Computed values

formula, space group, method, remark, excess enthalpy over a mechanical mixture of Pm-3m MgAg and Pm-3m CdAg [meV per atom]
Ag3CdMg2, P-3m1, r²SCAN+rVV10, doubtful: it includes the strain energy of another functional's geometry, -8.140